At the r2SCAN level, ReCo2Pd2 in P63/mmc shows a density of 12.79 g/cm³, an energy above competing phases of 91 meV/atom, a cohesive energy of 4.98 eV/atom and a states at Fermi level of 0.58 per eV per atom.

At the r2SCAN level, Zn<sub>5</sub>Ru<sub>2</sub>Ce in Immm shows a density of 8.40 g/cm³, an energy above competing phases of 130 meV/atom, a cohesive energy of 3.17 eV/atom and a states at Fermi level of 0.56 per eV per atom.

At the r2SCAN level, A15 IrV<sub>3</sub> shows a density of 10.65 g/cm³, a cohesive energy of 5.85 eV/atom and a states at Fermi level of 0.45 per eV per atom.

According to r2SCAN+rVV10, Ba2AsI2 in C2/m has a density of 4.48 g/cm³ and a cohesive energy of 3.79 eV/atom.

According to PBE, Zn<sub>2</sub>RbSb<sub>2</sub> in I4/mmm has a density of 5.12 g/cm³, an energy above competing phases of -5 meV/atom, a cohesive energy of 1.93 eV/atom and a states at Fermi level of 0.23 per eV per atom.

At the r2SCAN level, CoGd<sub>2</sub>Ge<sub>2</sub> in C2/m shows a density of 8.46 g/cm³, an energy above competing phases of -5 meV/atom, a cohesive energy of 4.84 eV/atom and a states at Fermi level of 0.54 per eV per atom.

At the r2SCAN level, Os<sub>9</sub>Ni<sub>3</sub>Nb<sub>4</sub> in P4/mmm shows a density of 16.48 g/cm³, a cohesive energy of 7.19 eV/atom and a states at Fermi level of 0.82 per eV per atom.

According to r2SCAN, K<sub>2</sub>Cu<sub>2</sub>CdC<sub>6</sub>N<sub>6</sub> in C2/m has a density of 2.53 g/cm³ and a cohesive energy of 4.92 eV/atom.

According to r2SCAN, RuLi<sub>7</sub>O<sub>6</sub> in R3 has a density of 3.29 g/cm³, an energy above competing phases of 24 meV/atom and a cohesive energy of 4.31 eV/atom.

According to r2SCAN, Os<sub>4</sub>EuSi<sub>4</sub> in I4/mmm has a density of 12.47 g/cm³, an energy above competing phases of 35 meV/atom, a cohesive energy of 6.41 eV/atom and a states at Fermi level of 0.57 per eV per atom.

At the r2SCAN+rVV10 level, CdBaNa<sub>2</sub>P<sub>2</sub> in Pmc2<sub>1</sub> shows a density of 3.94 g/cm³ and a cohesive energy of 2.88 eV/atom.

According to PBE, Be<sub>2</sub>MgCl<sub>6</sub> in P-4n2 has a density of 1.75 g/cm³ and a cohesive energy of 3.53 eV/atom.